Simulation summary

Q: What does QSGW give for tetragonal VLiK2O4 [I-4, no. 82]?
A: The Eg^dir (QSGW) is 8.08 eV.

Task: estimate the DFT (PBEsol) result for hexagonal Sc2NSe [P6_3/mmc, no. 194].
Answer: resistivity of a square wire of width 8 nm at 300 K 28.2 uOhm cm

Q: What does DFT (r2SCAN) give for tetragonal NaN3 [P4/mbm, no. 127]?
A: The atomic volume is 13.0 Å³/atom.

Q: What does DFT (r2SCAN) give for orthorhombic Co2NpPa [P222_1, no. 17]?
A: The Fermi speed is 0.97 10⁵ m/s.

Q: What does DFT (r2SCAN) give for cubic IrCoP [F-43m, no. 216]?
A: The calculated density is 12.24 g cm⁻³, the energy above the convex hull of competing phases is -8 meV atom⁻¹, the energy of cohesion is 5.55 eV/atom and the density of states at the Fermi energy is 0.35 per eV per atom.

Task: estimate the perturbation theory for the dielectric response (r2SCAN) result for rhombohedral LiGeBr3 [R3c, no. 161].
Answer: optical dielectric constant entering the Fröhlich polaron model 4.16

Task: estimate the HSE06 with spin-orbit coupling result for 2H-LiNbSe2 [P63/mmc].
Answer: calculated VBM–CBM gap 1.00 eV

Task: estimate the DFT (PBE) result for tetragonal Ni2Sr [P4/nmm, no. 129].
Answer: maximum local magnetic moment 0.32 Bohr magnetons, volume magnetization μ0M 0.00 T, unsigned degree of spin polarisation at EF 0.0 % and energy change from FM to the most stable non-FM ordering -1 meV per magnetic atom

Q: What does a constant relaxation time in r2SCAN with spin-orbit coupling give for trigonal Bi2Zn2LiNa [P-3m1, no. 164] (temperature: 300)?
A: The S (undoped, T = 300 K) is -46 μV/K.

Q: What does r2SCAN+rVV10 give for CsLi3S2 [C2/m]?
A: The calculated density is 2.80 g cm⁻³, the energy above the convex hull of competing phases is 30 meV atom⁻¹ and the energy of cohesion is 3.40 eV/atom.

Task: estimate the linear response in r2SCAN result for orthorhombic Bi3Ir2NiZr3 [Imm2, no. 44].
Answer: r2SCAN electron-phonon coupling strength 0.39

Task: estimate the hybrid DFT (HSE06) result for 6H-SiC.
Answer: calculated VBM–CBM gap 2.91 eV
Experimentally, it has a band gap of 2.86 eV (6H, 300 K).